Computed values

C₃H₃KO₃ (P2₁/c); r2SCAN+rVV10; hole DOS mass m_dh: 14 mₑ; effective DOS N_v (T = 300 K): 1.3e+21 per cm³; energy separation between the two highest valence bands: 0.00 eV
NaC6O2Br4 (P21/c); r2SCAN+rVV10; hole DOS mass m_dh: 8.2 mₑ; effective DOS N_v (T = 300 K): 5.9e+20 per cm³; energy separation to the next valence band of the same spin: 0.00 eV
C₄H₄ILiO₅ (P2₁/c); r2SCAN+rVV10; hole DOS mass m_dh: 5.6 mₑ; effective DOS N_v (T = 300 K): 3.3e+20 per cm³; energy separation between the two highest valence bands: 0.00 eV
BiIn2AlSe6 (C2/c); r2SCAN+rVV10; hole DOS mass m_dh: 3.4 mₑ; effective DOS N_v (T = 300 K): 1.6e+20 per cm³; energy separation between the two highest valence bands: 0.00 eV
C₁₂H₁₀CdCl₂N₂O₆ (P2₁/c); r2SCAN+rVV10; hole DOS mass m_dh: 4.7 mₑ; effective DOS N_v (T = 300 K): 2.5e+20 per cm³; energy separation between the two highest valence bands: 0.00 eV
PbGeS₃ (P2₁/c); r2SCAN+rVV10; hole DOS mass m_dh: 1.7 mₑ; effective DOS N_v (T = 300 K): 5.7e+19 per cm³; energy separation between the two highest valence bands: 0.04 eV
NaYBr₄ (P2/m); r2SCAN+rVV10; hole DOS mass m_dh: 2.1 mₑ; effective DOS N_v (T = 300 K): 7.4e+19 per cm³; energy separation between the two highest valence bands: 0.02 eV
NaP15 (P-1); r2SCAN+rVV10; hole DOS mass m_dh: 5.1 mₑ; effective DOS N_v (T = 300 K): 2.9e+20 per cm³; energy separation between the two highest valence bands: 0.02 eV
C₁₀H₈CoN₆O₄S₂ (P-1); r2SCAN+rVV10; hole DOS mass m_dh: 4.8 mₑ; effective DOS N_v (T = 300 K): 2.6e+20 per cm³; energy separation to the next valence band of the same spin: 0.19 eV
C₇H₅KOS (C2/c); r2SCAN+rVV10; hole DOS mass m_dh: 15 mₑ; effective DOS N_v (T = 300 K): 1.4e+21 per cm³; energy separation between the two highest valence bands: 0.00 eV
C₁₄H₁₆N₂O₈Zn (P-1); r2SCAN+rVV10; hole DOS mass m_dh: 3.8 mₑ; effective DOS N_v (T = 300 K): 1.9e+20 per cm³; energy separation between the two highest valence bands: 0.35 eV
AgZrCl₆ (C2/m); r2SCAN+rVV10; hole DOS mass m_dh: 5.9 mₑ; effective DOS N_v (T = 300 K): 3.6e+20 per cm³; energy separation to the next valence band of the same spin: 0.14 eV
C₆H₁₄Cl₂Na₂O₉S₂ (C2/c); r2SCAN+rVV10; hole DOS mass m_dh: 25 mₑ; effective DOS N_v (T = 300 K): 3.2e+21 per cm³; energy separation between the two highest valence bands: 0.00 eV
NiZrSnS₃ (P2₁/m); r2SCAN+rVV10; hole DOS mass m_dh: 3.0 mₑ; effective DOS N_v (T = 300 K): 1.3e+20 per cm³; energy separation between the two highest valence bands: 0.18 eV
KFe₂Br₈ (C2/m); r2SCAN+U+rVV10; hole DOS mass m_dh: 5.0 mₑ; effective DOS N_v (T = 300 K): 2.8e+20 per cm³; energy separation to the next valence band of the same spin: 0.02 eV
Al₂Si₂O₅(OH)₄ (Cc); r2SCAN+rVV10; hole DOS mass m_dh: 17 mₑ; effective DOS N_v (T = 300 K): 1.7e+21 per cm³; energy separation between the two highest valence bands: 0.00 eV